DFT results

GGA-PBEsol run on Pt2NiAgCo8 (No. 10), on the lattice of Pt2NiAgCu8 finished: average nearest-neighbor distance = 2.475 Å, mean Co-site bond distance (CN = 12) = 2.590 Å